formula  space group  case  theory  remark  result
MoIrAl  -  (001) film, film thickness ca. 11 Å, Miller–Bravais indices {10-10} in the underlying hexagonal lattice  HISS  -  calculated band gap 0.00 eV
(010) Cs2Cd2OSe2 surface  C2/m, monoclinic  4.3 Å slab  r2SCAN+D4  -  surface energy 0.39 J/m²
Ca4H3F5  P-43m, cubic  -  DFT (LDA)  -  onset of strong absorption (10 per μm) 4.913 eV; reflectance at 589 nm 7.311 %; refractive index at 589 nm 1.741; extinction coefficient at 589 nm 0.000; refractive index at 193 nm 1.883; extinction coefficient at 193 nm 0.535
ordered Cs0.5Rb0.5CdAs  P4mm, tetragonal  -  vdW-DF-cx  -  calculated band gap 0.27 eV
Ca3ZnAl3Sn2  P31m, trigonal  neutral zinc self-interstitial (Zn_i), periodic cell with 27 atoms  DFT-PBEsol  -  largest shift of a host atom 0.601 Å
ordered In0.5Al0.5S0.25Se0.75  Pm, monoclinic  -  PET-MAD-S 1.6+D3(BJ) (machine-learned potential)  -  shear modulus (Hill average) 17.66 GPa; Young's modulus (Hill average) 44.22 GPa; highest zone-centre vibration of the computed cell 386.4 cm⁻¹; Poisson's ratio (Hill average) 0.252
LaCo2  Fd-3m  Ni substituting for Co, 1 in 16  SevenNet-l3i5 (machine-learned potential)  -  substitution energy -0.35 eV
CoCuAl6  Pmmm  -  PBEsol+DMFT  -  largest lasting moment of a d shell in the paramagnet 0.169 μB; largest instantaneous moment of a d shell 1.333 μB
ThIrBi  F-43m, cubic  -  DFT-HSE06  -  calculated band gap 0.00 eV
MnCu3In4  I4/mmm, tetragonal  -  SevenNet-0 (machine-learned potential)  doubtful: the cell and its end members may not have kept one structure  energy of mixing from MnIn and CuIn in the P4/mmm structure 1.924 meV/atom
MgY2Pt3Ge4  P-4m2, tetragonal  neutral yttrium monovacancy (V_Y), 30-atom simulation cell, with respect to the elemental phases  PET-MAD-S 1.6 (machine-learned potential)  -  formation energy 4.23 eV
Fe2TlS2  I4/mmm  -  BLYP  -  density of states within about 0.4 eV of the Fermi level 0.504 states/eV per atom